{"formula": "Rb2SrCaCl6", "sg": "P21/c", "xc": "r2SCAN+rVV10", "formation energy [eV per atom]": -2.65}
{"formula": "tetragonal BPd2RuY", "sg": "P4/mmm", "xc": "DFT-r2SCAN", "formation energy [eV per atom]": -0.64}
{"formula": "Rb2Sb4S7", "sg": "P21/c", "xc": "r2SCAN+rVV10", "formation energy [eV per atom]": -0.66}
{"formula": "monoclinic CrNpOSe2", "sg": "C2/m", "xc": "DFT-r2SCAN", "formation energy [eV per atom]": -1.99}
{"formula": "monoclinic Hf2SbTe2", "sg": "P2_1/m", "xc": "r2SCAN+rVV10", "formation energy [eV per atom]": -0.81}
{"formula": "tetragonal P5Rh6Sr2", "sg": "I4/mmm", "xc": "DFT-r2SCAN", "formation energy [eV per atom]": -1.01}
{"formula": "ErAg2In", "sg": "Fm-3m", "xc": "DFT-r2SCAN", "formation energy [eV per atom]": -0.41}
{"formula": "hexagonal Ag2CaMg3", "sg": "P6_3/mmc", "xc": "DFT-r2SCAN", "formation energy [eV per atom]": -0.18}
{"formula": "trigonal BiHfO6Ta", "sg": "P-31c", "xc": "DFT-r2SCAN", "formation energy [eV per atom]": -2.81}
{"formula": "tetragonal AuGe5Y8", "sg": "I-4", "xc": "DFT-r2SCAN", "formation energy [eV per atom]": -0.94}
{"formula": "hexagonal PdSc6Sn2", "sg": "P-62m", "xc": "DFT-r2SCAN", "formation energy [eV per atom]": -0.64}
{"formula": "Hf6WZn5", "sg": "Cmmm", "xc": "DFT-r2SCAN", "formation energy [eV per atom]": -0.21}
{"formula": "Ho5Si3B", "sg": "P63/mcm", "xc": "DFT-r2SCAN", "formation energy [eV per atom]": -0.63}
{"formula": "OsCd2H6", "sg": "Fm-3m", "xc": "DFT-r2SCAN", "formation energy [eV per atom]": 0.00}
{"formula": "Ce2CoGa9Ge2", "sg": "P4/nmm", "xc": "DFT-r2SCAN", "formation energy [eV per atom]": -0.38}
{"formula": "triclinic BaBi15O48Ti12", "sg": "P1", "xc": "DFT-r2SCAN", "formation energy [eV per atom]": -2.33}